[r2SCAN+rVV10] β-Si3N4(0001) surface terminated with 6.0 OH nm⁻² and 6.0 NH nm⁻², Mo(CO)6 adsorbed, 1.50 nm² supercell (remark: not checked against measurements; the slab has a lower form): molecular E_ads, negative for exothermic adsorption = -0.65 eV
[ωB97M-V//r2SCAN+rVV10] amorphous SiO2 with 4.1 OH per nm², H2O adsorbed on a full inhibitor layer of 1,2,4-triazole (bound by triazole + OH* → C2H2N3* + H2O; 3.4 per nm²), 1.45 nm² cell (remark: r2SCAN+rVV10 missed its lab check on layers' densities and losses; one patch of a glass that a learned potential made; the slab has a lower form): molecular E_ads, negative for exothermic adsorption = -0.58 eV